Crystal	Symmetry	Case	Theory	Result
Nb5C2	P-1	-	HSE03	D(E) averaged from about 0.4 eV below to about 0.4 eV above EF 0.499 states/eV per atom
Y2NiAl	P4/mmm	-	DFT-LDA	D(E) averaged from about 0.4 eV below to about 0.4 eV above EF 0.656 states/eV per atom
Sc2Pt5Zn	Pbam	-	HSE	D(E) averaged from about 0.4 eV below to about 0.4 eV above EF 0.109 states/eV per atom
NiCu5Al4	P3m1	-	r²SCAN-L	D(E) averaged from about 0.4 eV below to about 0.4 eV above EF 0.490 states/eV per atom
Hf5Pt3	P6_3/mcm	V(Hf)^{0} center (5-fold site), periodic cell with 32 atoms	MS-PBEl	D(E) averaged from about 0.4 eV below to about 0.4 eV above EF 0.873 states/eV per atom
tetragonal Fe2B	I4/mcm	Cd substituting for Fe, 1 in 16	HISS	D(E) averaged from about 0.4 eV below to about 0.4 eV above EF 0.225 states/eV per atom; spin polarisation in the vicinity of the Fermi level -0.28 %; total magnetic moment per cell 39.93 μB; highest spin moment of any atom 3.059 μB
Sc9HfAl2	P4/mmm	V(Al)^{0} center, periodic cell with 24 atoms	MVS	D(E) averaged from about 0.4 eV below to about 0.4 eV above EF 1.331 states/eV per atom
Y3Sb	P1	H(i)^{0} center, periodic cell with 32 atoms	DFT-LDA	D(E) averaged from about 0.4 eV below to about 0.4 eV above EF 1.299 states/eV per atom
HgHfTiAg	Cmm2	-	HSE	D(E) averaged from about 0.4 eV below to about 0.4 eV above EF 0.332 states/eV per atom
Y8Te	P-62m	-	r²SCAN	D(E) averaged from about 0.4 eV below to about 0.4 eV above EF 1.128 states/eV per atom
Pd7Au2	P-31m	-	HSE03	D(E) averaged from about 0.4 eV below to about 0.4 eV above EF 1.106 states/eV per atom
YCu3Al2	Cmmm	V(Cu)^{0} center (8-fold site), periodic cell with 36 atoms	GGA-PBEsol	D(E) averaged from about 0.4 eV below to about 0.4 eV above EF 0.419 states/eV per atom